Computed values

## GaAs (gallium arsenide), Hᵢ–Mg_{Ga} complex, charge 0, atom: As with 3 Ga at 2.42 to 2.43 Å and 1 Mg at 2.48 Å, 2.5 Å from the defect
r²SCAN results
As Bader charge q (ground state): -0.99 e
Bader charge difference Δq of As (defective minus pristine crystal): -0.32 e